Simulation summary

crystal	symmetry	system	theory	remark	net spin moment of the cell [μB]	largest spin moment on one atom [μB]
demicheleite-(I) (BiSI)	-	Se(I), on 1 of 8 sublattice sites	r²SCAN+D3(BJ)	-	0.999	0.485
Hf2CoAuSn2	R3m	neutral Hf vacancy (4-fold site), 24-atom cell	GGA-PBE	doubtful: the moment doesn't fit the electron count, so bands are partly filled on this k-mesh	0.673	0.610
corundum-type In₂O₃	R3̄c, rhombohedral	Cd(In), doped with 25% cadmium	r²SCAN	-	1	0.161
yttrium scandium indium nitride YScInN₃	P3m1, trigonal	neutral Vac(Y), supercell of 24 atoms	r²SCAN	-	2.946	0.342